## Ca2CoPt3 in R-3m
PBEsol results
remark: not the ground state
net magnetic moment: 0.27 μB/atom

## Sr2Fe2O5 in Pbcm, ε_[010] = -0.8%, uniaxial
HSE06 results
net magnetic moment: 1.11 μB/atom

## Co4NiPt3 in Cm, in the Co4PdPt3 lattice
PBEsol results
net magnetic moment: 1.16 μB/atom

## RuFeO3 in R3c
r²SCAN results
net magnetic moment: 0.80 μB/atom